First-principles data

According to PBE+D3(BJ), LaOBiTe2 in P4/nmm, no. 129 has a wavenumber of the lowest-lying optical phonon at the Brillouin zone centre (negative if imaginary) of 20.54 1/cm.
According to DFT-PBE, Au2InSnSb2 in R3m, no. 160 has an a of 4.909 Å, a unit cell dimension c of 22.66 Å, a density ρ of 9.174 g cm⁻³, a mean NN distance of 2.887 Å, a shortest bond length from Sn to its first coordination sphere of 2.864 Å and a longest Sn–neighbour distance in the first coordination sphere of 3.444 Å.
At the PET-MAD-S 1.6+D3(BJ) (machine-learned potential) level, ordered In0.5Ga0.5Se in P3m1, no. 156 (uniaxial strain ∥ [11-20]: +3%, transverse dimensions constant) shows a ΔE vs. the undeformed cell of 5.516 meV/atom and an applied uniaxial stress (σ > 0 for tension) of 2.172 GPa.
At the SevenNet-l3i5 (machine-learned potential) level, ZrSiC2 in R3m, no. 160 shows a wavenumber of the lowest-lying optical phonon at the Brillouin zone centre (negative if imaginary) of 148.3 1/cm.
At the r2SCAN+D4 level, zinc-blende BeTe shows a Poisson's ratio (Voigt–Reuss–Hill average) of 0.215, a vL (polycrystal) of 4.846 km/s, a polycrystalline transverse sound velocity of 2.920 km/s and a Debye temperature (elastic) of 340.9 K.
At the EAM (force field) level, FeCo2Ni3 in P2/m, no. 10 shows a compression modulus of 169 GPa.
According to DFT-PBEsol, orthorhombic ZnSiN2 in Pna21 (+0.75% uniaxial strain along [100]) has a static dielectric constant ε0 of 9.7.
According to PET-MAD-S 1.6 (machine-learned potential), ordered In0.5Al0.5N in P3m1, no. 156 has an isotropic shear modulus μ (Hill approximation) of 83.58 GPa, a Young's modulus (Voigt–Reuss–Hill average) of 215.6 GPa, an elastic stiffness c11 of 284.6 GPa, an elastic stiffness c12 of 116.2 GPa, an elastic stiffness c13 of 96.58 GPa and an elastic stiffness c33 of 354.7 GPa.
According to DFT-PBE, MgSn2Zn5Te8 in P3m1, no. 156 has a volume of 33.4 Å³ per atom.
At the DFT-PBEsol level, ilmenite MgTiO3 shows a static dielectric constant ε0 of 18.8. In experiments on MgTiO3 (R-3), the static permittivity is 17.3 (ceramic, microwave, near 10 GHz; sintered at 1350 C from mechanically activated powder).
According to rSCAN, SnO2 in P6222, no. 180 (remark: doubtful: it includes the strain energy of another functional's geometry) has a total energy with respect to the C2221 structure of 22.33 meV/atom.
According to DFT-r2SCAN, BaLaCo2O6 in P4/mmm (spins alternating (001) planes) has a density of states within about 0.2 eV of the Fermi energy of 0.671 states/eV per atom.
At the DFT-PBE level, SrPtZn in Ima2, no. 46 ((001) in-plane biaxial strain of -1.6%) shows a density of states within about 0.2 eV of the Fermi energy of 0.446 states/eV per atom, a ΔE vs. the undeformed cell of 4.561 meV/atom and a mean in-plane stress σ∥ (positive = tensile) of -1.851 GPa.
According to PET-MAD-S 1.6 (machine-learned potential), Rb4HCl3 in P4/mmm, no. 123 ((100) in-plane biaxial strain of -1%) has a ΔE vs. the undeformed cell of 0.666 meV/atom and a mean in-plane stress σ∥ (positive = tensile) of -0.307 GPa.
At the DFT-r2SCAN level, HfTaC2 in P4/mmm, no. 123 shows an a of 3.215 Å, a unit cell dimension c of 4.534 Å, a density ρ of 13.59 g cm⁻³ and a mean NN distance of 2.267 Å. As measured, Ta0.5Hf0.5C (alloy, rock salt, Fm-3m) has a density of 13.6 g/cm³ (X-ray diffraction).
At the PBE+D3(BJ) level, ordered SnS0.5Se1.5 in P-3m1, no. 164 ((0001) in-plane biaxial strain of -3%) shows a ΔE vs. the undeformed cell of 18.59 meV/atom and a mean in-plane stress σ∥ (positive = tensile) of -4.189 GPa.
At the DFT-PBE level, a sheet of HfTe2 shows a workfunction of 4.75 eV.
According to DFT-PBE, MnFeNi6 in P4/mmm, no. 123 has a volume of 11.3 Å³ per atom.
At the DFT-PBEsol level, Heusler Co2MnGa in Fm-3m shows a density of states within about 0.2 eV of the Fermi energy of 0.543 states/eV per atom, a ⟨vF⟩ of 1.920 10⁵ m/s, an electron spin polarization in an energy window around EF of 76.17 %, an isotropic shear modulus μ (Hill approximation) of 96.00 GPa, a Young's modulus (Voigt–Reuss–Hill average) of 251.3 GPa and an elastic stiffness c11 of 278.1 GPa.
According to DFT-PBE, a free-standing 2D crystal of BiPSeTe2 (remark: doubtful) has an electron affinity of 4.48 eV.
At the DFT-PBE level, Sc4MnSi3 in I4/mcm, no. 140 shows a volume of 17.3 Å³ per atom.
According to HSE06@PBE, LiSbTe2 in R-3m, no. 166 has a calculated lowest direct band-gap energy E_dir of 1.094 eV.
According to DFT-r2SCAN, Ta2VMoP4 in Pm, no. 6 (remark: doubtful: it includes the strain energy of another functional's geometry) has a ΔHf of -0.79 eV atom⁻¹.
At the DFT-PBEsol level, Ti2TaVO8 in Pmm2 (+4.5% shear strain between [100] and [001]) shows a density of states within about 0.4 eV of the Fermi energy of 0.305 states/eV per atom, an electron spin polarization in an energy window around EF of 51.24 %, a maximum atom-resolved spin moment of 1.300 Bohr magnetons, a ΔE vs. the undeformed cell of 4.575 meV/atom and a σ_shear of 1.902 GPa.
At the RPBE level, tetragonal LiInO2 ((001) in-plane biaxial strain of +2.4%) shows a volume of 12.0 Å³ per atom.
At the PBE+D4 level, LaLuAl2O6 in I-42m, no. 121 (+2% biaxial strain parallel to (001), zero out-of-plane strain) shows a calculated lowest direct band-gap energy E_dir of 3.917 eV.
According to GW (G0W0@PBE), 1T-HfSe2 in P-3m1, no. 164 has a calculated band gap of 1.06 eV. Experimentally, HfSe2 (P-3m1) has a band gap of 1.13 eV (CdI2 type, indirect, optical absorption).
At the DFT-PBEsol level, Rh2NiCu2Al5 in C2/m (-1.6% uniaxial strain along [010]) shows a volume of 13.6 Å³ per atom.
At the DFT-HSE06 level, ordered In0.5Ga0.5As in Pmm2, no. 25 (remark: doubtful: it includes the strain energy of another functional's geometry) shows an energy relative to the Pmn21 ordering of 5.819 meV/atom.
According to DFT-PBE, Ag2TlSe2 in I4/mmm, no. 139 has a density of states within about 0.2 eV of the Fermi energy of 0.697 states/eV per atom.
According to DFT-r2SCAN, HfZr2Ti3N6 in C2/m, no. 12 ((001) in-plane biaxial strain of -1.5%) has a density of states within about 0.4 eV of the Fermi energy of 0.411 states/eV per atom, a ΔE vs. the undeformed cell of 9.365 meV/atom and a mean in-plane stress σ∥ (positive = tensile) of -9.031 GPa.
At the EAM (force field) level, W2Mo in P-3m1 shows a wavenumber of the lowest-lying optical phonon at the Brillouin zone centre (negative if imaginary) of 142.6 1/cm.